Calculated properties

Crystal; Case; Theory; Remark; net Cu atom uptake per ALD cycle at 400 °C [atoms/nm²]
Cu deposited on Cu(111) by thermal ALD, precursor Cu(dmap)2, first co-reactant NH₃, second co-reactant H₂; doses: 10 Pa for 2 s then 100 Pa for 10 s then 100 Pa for 10 s, with 5 s purges, dmap: 1-dimethylamino-2-propoxide; a mean-field microkinetic model on r2SCAN+rVV10//rev-vdW-DF2 (worse than guessing on published processes); "this model missed its lab check; deposition by the precursor itself is probably false at low temperatures; the precursor already loosens a ligand as it lands; the model has no sink for the precursor's carbon, so any that stays limits growth; unlimited, CVD-like growth from an endless supply of gas, with solid C favoured"; 120000